With r2SCAN, we obtain for cubic KEuPd₄ (F-43m) a wavelength of the reflectance dip of 580 nm and a reflectance at the dip minimum of 49 %.
With r2SCAN, we obtain for monoclinic Cu₂Ge₂AsP₃ (C2) a wavelength of the reflectance dip of 610 nm and a reflectance at the dip minimum of 16 %.
Calculations on Sc4Cu3Ag (Pmmm) with r2SCAN yield a wavelength of the reflectance dip of 480 nm and a reflectance at the dip minimum of 28 %.
Calculations on tetragonal LaAgInGa₂ (I-4m2) with r2SCAN yield a wavelength of the reflectance dip of 690 nm and a reflectance at the dip minimum of 52 %.
Calculations on BaMg2Ga2 (I4/mmm) with r2SCAN yield a wavelength of the reflectance dip of 400 nm and a reflectance at the dip minimum of 42 %.
Calculations on Ca3Sn2N2 (P21/m) with r2SCAN yield a wavelength of the reflectance dip of 710 nm and a reflectance at the dip minimum of 30 %.
With r2SCAN, we obtain for orthorhombic CaCuSn₂ (Cmcm) a wavelength of the reflectance dip of 470 nm and a reflectance at the dip minimum of 49 %.
With r2SCAN, we obtain for orthorhombic YHf₄N₆ (Cmcm) a wavelength of the reflectance dip of 660 nm and a reflectance at the dip minimum of 10 %.